DFT results

Compound  Symmetry  Method  Result
Tl3Mg2Cl7  Cmmm  r2SCAN+rVV10  electron band mass 0.68 mₑ
Pd3Cu2B  Cmmm  r²SCAN  Im ε_inter at ħω = 0.5 eV 65; Im ε_inter at ħω = 0.75 eV 37; Im ε_inter at ħω = 1 eV 20; Im ε_inter at ħω = 1.25 eV 19; Im ε_inter at ħω = 1.5 eV 26; Im ε_inter at ħω = 2 eV 17
NiSn  P6/mmm  r²SCAN  σ_abs/V for a small spherical nanoparticle in water at λ = 400–700 nm 19 μm²/μm³; σ_abs/V for a small spherical nanoparticle in water at λ = 700–1350 nm 5.2 μm²/μm³
V2Rh9Al  P4/mmm  r²SCAN  E_form -0.46 eV atom⁻¹
Ca3Co2O7  Cc  r2SCAN+U  average Bader volume of Ca 11.3 Å^3; average Bader volume of Co 6.8 Å^3; average Bader volume of O 12.3 Å^3
Ag4AuGa4  I4/mmm  r²SCAN  silver 4d density of states at the Fermi energy per eV per silver atom 0.062; gold 5d density of states at the Fermi energy per eV per gold atom 0.091; gallium 4s density of states at the Fermi energy per eV per gallium atom 0.15; gallium 4p density of states at the Fermi energy per eV per gallium atom 0.33
Tl5YCl8  C2  r2SCAN+rVV10  calculated band gap 3.62 eV
Mg14HfNb  Amm2  r²SCAN  mean Bader effective charge Q_B of Hf -3.57 e; mean Bader effective charge Q_B of Nb -4.57 e